{"compound": "free-standing ZrO₂ slab (parent phase: monoclinic P21/c, orientation: (111), cation layers: 5)", "system": "49 Å² surface cell, 3 H₂O added to each of the top and bottom faces", "method": "one-shot HSE06 on r2SCAN+rVV10 orbitals and geometries", "remark": "not checked against measurements; sensitive to the arrangement of H; the k-mesh can miss a band edge", "ionisation energy (mean of both faces) [eV]": 7.49, "electron affinity (mean of both faces) [eV]": 2.00, "computed band gap (counting any surface states) [eV]": 5.49}
{"compound": "vacuum-separated Hf₀.₅Zr₀.₅O₂ (101) slab containing 6 cation planes and constructed from the tetragonal structure (space group P42/nmc)", "system": "3.6 x 3.6 x 5.2 Å reference cell for hkl, interleaved Hf and Zr planes, uncovered surfaces", "method": "r2SCAN+rVV10", "remark": "not checked against measurements; the k-mesh can miss a band edge", "ionisation energy (mean of both faces) [eV]": 7.13, "electron affinity (mean of both faces) [eV]": 2.76, "computed band gap (counting any surface states) [eV]": 4.37}